Relaxed structures from a DFT study of Ni(CO)3 adsorbed on Al-terminated NiAl(100)

They can include metastable forms and reference structures, such as a clean host or a free molecule. Learned potentials proposed many of the starting structures, and made any amorphous part.

A slab (Al48C3Ni37O3), relaxed in rev-vdW-DF2 with the first 48 atoms held:
91
Lattice="10.3862 0 0 -3.9947 9.5872 0 0 0 27.5" pbc="T T F"
Al 1.997 0.4 6
Al 5.992 1.198 6
Al -0.399 1.997 6
Al 3.595 2.796 6
Al 7.59 3.595 6
Al 1.198 4.394 6
Al 5.193 5.193 6
Al -1.198 5.992 6
Al 2.796 6.791 6
Al 6.791 7.59 6
Al 0.399 8.389 6
Al 4.394 9.188 6
Ni 0 0 7.44
Ni 3.995 0.799 7.44
Ni 7.989 1.598 7.44
Ni 1.598 2.397 7.44
Ni 5.593 3.196 7.44
Ni -0.799 3.995 7.44
Ni 3.196 4.794 7.44
Ni 7.19 5.593 7.44
Ni 0.799 6.392 7.44
Ni 4.794 7.19 7.44
Ni -1.598 7.989 7.44
Ni 2.397 8.788 7.44
Al 1.997 0.4 8.881
Al 5.992 1.198 8.881
Al -0.399 1.997 8.881
Al 3.595 2.796 8.881
Al 7.59 3.595 8.881
Al 1.198 4.394 8.881
Al 5.193 5.193 8.881
Al -1.198 5.992 8.881
Al 2.796 6.791 8.881
Al 6.791 7.59 8.881
Al 0.399 8.389 8.881
Al 4.394 9.188 8.881
Ni 0 0 10.321
Ni 3.995 0.799 10.321
Ni 7.989 1.598 10.321
Ni 1.598 2.397 10.321
Ni 5.593 3.196 10.321
Ni -0.799 3.995 10.321
Ni 3.196 4.794 10.321
Ni 7.19 5.593 10.321
Ni 0.799 6.392 10.321
Ni 4.794 7.19 10.321
Ni -1.598 7.989 10.321
Ni 2.397 8.788 10.321
Al -0.401 2.002 11.749
Al 4.389 9.187 11.749
Al 2.007 0.407 11.76
Al 5.992 1.199 11.77
Al 3.603 2.808 11.788
Al 7.59 3.595 11.77
Al 1.205 4.4 11.77
Al 5.184 5.181 11.788
Al -1.202 5.999 11.775
Al 2.793 6.782 11.771
Al 6.787 7.578 11.76
Al 0.392 8.389 11.776
Ni 10.382 0.002 13.183
Ni 8.019 1.578 13.238
Ni 1.592 2.404 13.21
Ni 5.614 3.182 13.243
Ni -0.806 4.001 13.244
Ni 4.785 7.193 13.209
Ni -1.634 8.013 13.228
Ni 2.387 8.792 13.246
Ni 4.004 0.797 13.292
Ni 7.196 5.585 13.291
Ni 0.805 6.387 13.274
Ni 3.15 4.824 13.366
Al 1.964 0.416 14.608
Al 6.022 1.2 14.628
Al -0.378 1.978 14.598
Al 3.604 2.769 14.637
Al 7.601 3.567 14.628
Al 1.135 4.361 14.647
Al 5.222 5.195 14.637
Al -1.202 6.026 14.616
Al 2.802 6.861 14.648
Al 6.763 7.614 14.608
Al 0.366 8.378 14.616
Al 4.421 9.175 14.598
Ni 3.24 4.765 16.081
C 1.412 4.27 16.693
C 3 6.634 16.698
C 4.256 4.075 17.355
O 0.97 4.078 17.763
O 3.009 7.122 17.765
O 4.914 3.63 18.19

A slab (Al48C3Ni37O3), relaxed in rev-vdW-DF2 with the first 48 atoms held:
91
Lattice="10.3862 0 0 -3.9947 9.5872 0 0 0 27.5" pbc="T T F"
Al 1.997 0.4 6
Al 5.992 1.198 6
Al -0.399 1.997 6
Al 3.595 2.796 6
Al 7.59 3.595 6
Al 1.198 4.394 6
Al 5.193 5.193 6
Al -1.198 5.992 6
Al 2.796 6.791 6
Al 6.791 7.59 6
Al 0.399 8.389 6
Al 4.394 9.188 6
Ni 0 0 7.44
Ni 3.995 0.799 7.44
Ni 7.989 1.598 7.44
Ni 1.598 2.397 7.44
Ni 5.593 3.196 7.44
Ni -0.799 3.995 7.44
Ni 3.196 4.794 7.44
Ni 7.19 5.593 7.44
Ni 0.799 6.392 7.44
Ni 4.794 7.19 7.44
Ni -1.598 7.989 7.44
Ni 2.397 8.788 7.44
Al 1.997 0.4 8.881
Al 5.992 1.198 8.881
Al -0.399 1.997 8.881
Al 3.595 2.796 8.881
Al 7.59 3.595 8.881
Al 1.198 4.394 8.881
Al 5.193 5.193 8.881
Al -1.198 5.992 8.881
Al 2.796 6.791 8.881
Al 6.791 7.59 8.881
Al 0.399 8.389 8.881
Al 4.394 9.188 8.881
Ni 0 0 10.321
Ni 3.995 0.799 10.321
Ni 7.989 1.598 10.321
Ni 1.598 2.397 10.321
Ni 5.593 3.196 10.321
Ni -0.799 3.995 10.321
Ni 3.196 4.794 10.321
Ni 7.19 5.593 10.321
Ni 0.799 6.392 10.321
Ni 4.794 7.19 10.321
Ni -1.598 7.989 10.321
Ni 2.397 8.788 10.321
Al 2.011 0.397 11.747
Al 0.427 8.387 11.746
Al 5.968 1.207 11.771
Al -0.411 1.997 11.763
Al 3.573 2.798 11.768
Al 7.594 3.619 11.774
Al 1.211 4.371 11.782
Al 5.182 5.222 11.751
Al -1.197 5.955 11.76
Al 2.809 6.798 11.779
Al 6.796 7.571 11.754
Al 4.384 9.201 11.764
Ni -1.544 7.947 13.129
Ni -3.978 9.574 13.144
Ni 3.973 0.775 13.24
Ni 7.9 1.656 13.228
Ni 5.564 3.269 13.18
Ni 0.8 6.373 13.183
Ni 1.586 2.325 13.299
Ni -0.745 3.949 13.311
Ni 3.204 4.805 13.313
Ni 7.166 5.595 13.308
Ni 4.829 7.23 13.308
Ni 2.409 8.818 13.284
Al 2.009 0.3 14.616
Al -0.377 1.906 14.61
Al 3.595 2.764 14.594
Al 1.214 4.39 14.644
Al 5.16 5.266 14.6
Al -1.166 5.995 14.599
Al 2.747 6.831 14.606
Al 6.89 7.636 14.603
Al 0.392 8.347 14.597
Al 4.45 9.171 14.602
Al 5.878 1.202 14.681
Al 7.611 3.68 14.682
C 7.716 1.754 15.372
O 8.874 0.957 15.83
O 5.201 5.109 16.573
Ni 6.666 2.597 16.746
C 5.734 4.034 16.775
C 7.157 1.685 18.22
O 7.445 1.132 19.185

A slab (Al48C3Ni37O3), relaxed in rev-vdW-DF2 with the first 48 atoms held:
91
Lattice="10.3862 0 0 -3.9947 9.5872 0 0 0 27.5" pbc="T T F"
Al 1.997 0.4 6
Al 5.992 1.198 6
Al -0.399 1.997 6
Al 3.595 2.796 6
Al 7.59 3.595 6
Al 1.198 4.394 6
Al 5.193 5.193 6
Al -1.198 5.992 6
Al 2.796 6.791 6
Al 6.791 7.59 6
Al 0.399 8.389 6
Al 4.394 9.188 6
Ni 0 0 7.44
Ni 3.995 0.799 7.44
Ni 7.989 1.598 7.44
Ni 1.598 2.397 7.44
Ni 5.593 3.196 7.44
Ni -0.799 3.995 7.44
Ni 3.196 4.794 7.44
Ni 7.19 5.593 7.44
Ni 0.799 6.392 7.44
Ni 4.794 7.19 7.44
Ni -1.598 7.989 7.44
Ni 2.397 8.788 7.44
Al 1.997 0.4 8.881
Al 5.992 1.198 8.881
Al -0.399 1.997 8.881
Al 3.595 2.796 8.881
Al 7.59 3.595 8.881
Al 1.198 4.394 8.881
Al 5.193 5.193 8.881
Al -1.198 5.992 8.881
Al 2.796 6.791 8.881
Al 6.791 7.59 8.881
Al 0.399 8.389 8.881
Al 4.394 9.188 8.881
Ni 0 0 10.321
Ni 3.995 0.799 10.321
Ni 7.989 1.598 10.321
Ni 1.598 2.397 10.321
Ni 5.593 3.196 10.321
Ni -0.799 3.995 10.321
Ni 3.196 4.794 10.321
Ni 7.19 5.593 10.321
Ni 0.799 6.392 10.321
Ni 4.794 7.19 10.321
Ni -1.598 7.989 10.321
Ni 2.397 8.788 10.321
Al -0.388 1.992 11.744
Al 7.576 3.61 11.744
Al 2.01 0.401 11.771
Al 5.97 1.202 11.75
Al 3.596 2.793 11.78
Al 1.198 4.393 11.777
Al 5.196 5.2 11.78
Al -1.204 6 11.783
Al 2.796 6.793 11.777
Al 6.788 7.577 11.784
Al 0.4 8.39 11.788
Al 4.413 9.172 11.752
Ni 7.986 1.596 13.136
Ni 0.003 0.026 13.23
Ni 5.623 3.176 13.218
Ni -0.83 3.96 13.167
Ni 3.172 4.815 13.24
Ni 2.432 8.83 13.183
Ni 3.989 0.791 13.349
Ni 1.593 2.387 13.277
Ni 7.199 5.576 13.321
Ni 0.797 6.382 13.268
Ni 4.775 7.187 13.31
Ni -1.582 7.995 13.28
Al 1.973 0.387 14.629
Al 6.041 1.2 14.611
Al -0.451 2.006 14.61
Al 3.616 2.84 14.599
Al 7.609 3.544 14.612
Al 1.144 4.347 14.643
Al 5.176 5.157 14.605
Al -1.196 5.933 14.643
Al 2.797 6.848 14.647
Al 6.787 7.603 14.6
Al 4.398 9.235 14.61
Al 0.471 8.4 14.655
Ni 0.809 6.369 15.983
C 1.679 0.67 16.58
C 2.013 5.573 17.008
C -0.409 7.105 17.032
O 1.564 0.796 17.719
O 2.733 5.095 17.784
O -1.142 7.537 17.822

A slab (Al48C3Ni37O3), relaxed in rev-vdW-DF2 with the first 48 atoms held:
91
Lattice="10.3862 0 0 -3.9947 9.5872 0 0 0 27.5" pbc="T T F"
Al 1.997 0.4 6
Al 5.992 1.198 6
Al -0.399 1.997 6
Al 3.595 2.796 6
Al 7.59 3.595 6
Al 1.198 4.394 6
Al 5.193 5.193 6
Al -1.198 5.992 6
Al 2.796 6.791 6
Al 6.791 7.59 6
Al 0.399 8.389 6
Al 4.394 9.188 6
Ni 0 0 7.44
Ni 3.995 0.799 7.44
Ni 7.989 1.598 7.44
Ni 1.598 2.397 7.44
Ni 5.593 3.196 7.44
Ni -0.799 3.995 7.44
Ni 3.196 4.794 7.44
Ni 7.19 5.593 7.44
Ni 0.799 6.392 7.44
Ni 4.794 7.19 7.44
Ni -1.598 7.989 7.44
Ni 2.397 8.788 7.44
Al 1.997 0.4 8.881
Al 5.992 1.198 8.881
Al -0.399 1.997 8.881
Al 3.595 2.796 8.881
Al 7.59 3.595 8.881
Al 1.198 4.394 8.881
Al 5.193 5.193 8.881
Al -1.198 5.992 8.881
Al 2.796 6.791 8.881
Al 6.791 7.59 8.881
Al 0.399 8.389 8.881
Al 4.394 9.188 8.881
Ni 0 0 10.321
Ni 3.995 0.799 10.321
Ni 7.989 1.598 10.321
Ni 1.598 2.397 10.321
Ni 5.593 3.196 10.321
Ni -0.799 3.995 10.321
Ni 3.196 4.794 10.321
Ni 7.19 5.593 10.321
Ni 0.799 6.392 10.321
Ni 4.794 7.19 10.321
Ni -1.598 7.989 10.321
Ni 2.397 8.788 10.321
Al 7.599 3.578 11.738
Al 5.174 5.195 11.738
Al -1.177 5.999 11.743
Al 6.79 7.612 11.743
Al 1.989 0.422 11.761
Al 5.994 1.172 11.78
Al -0.414 2.002 11.784
Al 3.57 2.788 11.78
Al 1.192 4.412 11.778
Al 2.807 6.779 11.784
Al 0.424 8.389 11.76
Al 4.413 9.189 11.778
Ni 5.59 3.192 13.095
Ni 7.197 5.602 13.105
Ni -1.568 8.034 13.149
Ni 1.575 2.44 13.237
Ni 2.446 8.785 13.237
Ni 0.021 0.02 13.276
Ni 3.971 0.764 13.269
Ni 7.972 1.566 13.325
Ni -0.838 4.022 13.263
Ni 3.173 4.766 13.324
Ni 0.81 6.418 13.278
Ni 4.835 7.166 13.262
Al 1.939 0.409 14.645
Al -0.422 2.026 14.631
Al 7.582 3.655 14.584
Al 1.154 4.409 14.646
Al 5.251 5.21 14.584
Al -1.245 6.056 14.558
Al 2.832 6.781 14.631
Al 6.868 7.572 14.559
Al 0.432 8.341 14.641
Al 4.425 9.152 14.647
Al 5.955 1.113 14.766
Al 3.53 2.729 14.763
C 5.486 3.038 15.105
O 6.201 4.11 15.816
Ni 3.825 0.542 16.073
C -0.996 8.848 16.95
C 4.52 1.624 17.324
O -1.485 8.091 17.682
O 4.933 2.269 18.188

A slab (Al48C3Ni37O3), relaxed in rev-vdW-DF2 with the first 48 atoms held:
91
Lattice="10.3862 0 0 -3.9947 9.5872 0 0 0 27.5" pbc="T T F"
Al 1.997 0.4 6
Al 5.992 1.198 6
Al -0.399 1.997 6
Al 3.595 2.796 6
Al 7.59 3.595 6
Al 1.198 4.394 6
Al 5.193 5.193 6
Al -1.198 5.992 6
Al 2.796 6.791 6
Al 6.791 7.59 6
Al 0.399 8.389 6
Al 4.394 9.188 6
Ni 0 0 7.44
Ni 3.995 0.799 7.44
Ni 7.989 1.598 7.44
Ni 1.598 2.397 7.44
Ni 5.593 3.196 7.44
Ni -0.799 3.995 7.44
Ni 3.196 4.794 7.44
Ni 7.19 5.593 7.44
Ni 0.799 6.392 7.44
Ni 4.794 7.19 7.44
Ni -1.598 7.989 7.44
Ni 2.397 8.788 7.44
Al 1.997 0.4 8.881
Al 5.992 1.198 8.881
Al -0.399 1.997 8.881
Al 3.595 2.796 8.881
Al 7.59 3.595 8.881
Al 1.198 4.394 8.881
Al 5.193 5.193 8.881
Al -1.198 5.992 8.881
Al 2.796 6.791 8.881
Al 6.791 7.59 8.881
Al 0.399 8.389 8.881
Al 4.394 9.188 8.881
Ni 0 0 10.321
Ni 3.995 0.799 10.321
Ni 7.989 1.598 10.321
Ni 1.598 2.397 10.321
Ni 5.593 3.196 10.321
Ni -0.799 3.995 10.321
Ni 3.196 4.794 10.321
Ni 7.19 5.593 10.321
Ni 0.799 6.392 10.321
Ni 4.794 7.19 10.321
Ni -1.598 7.989 10.321
Ni 2.397 8.788 10.321
Al 1.973 0.401 11.766
Al 5.986 1.199 11.777
Al -0.416 1.985 11.758
Al 3.584 2.814 11.771
Al 7.585 3.577 11.764
Al 1.208 4.411 11.761
Al 5.2 5.168 11.755
Al -1.193 6.006 11.765
Al 2.801 6.794 11.778
Al 6.82 7.597 11.771
Al 0.402 8.394 11.771
Al 4.398 9.177 11.781
Ni 3.957 0.817 13.179
Ni 7.967 1.562 13.242
Ni 1.538 2.427 13.211
Ni -0.797 4.003 13.187
Ni 7.217 5.553 13.235
Ni 0.809 6.419 13.243
Ni 4.849 7.142 13.193
Ni 5.574 3.179 13.312
Ni 3.222 4.813 13.311
Ni -1.565 8.023 13.291
Ni 2.396 8.795 13.267
Ni 6.376 9.582 13.301
Al 1.986 0.451 14.611
Al -0.438 2.017 14.601
Al 3.531 2.768 14.613
Al 7.627 3.559 14.604
Al 1.178 4.421 14.596
Al 5.239 5.194 14.609
Al -1.179 5.983 14.605
Al 2.84 6.797 14.629
Al 6.826 7.567 14.604
Al 4.421 9.122 14.648
Al 5.934 1.201 14.655
Al 0.382 8.44 14.653
Ni 2.402 8.783 15.991
C 5.308 5.309 16.591
C 7.171 0.406 17.027
C 1.636 7.566 17.025
O 5.314 5.381 17.741
O 7.637 1.129 17.806
O 1.177 6.836 17.801
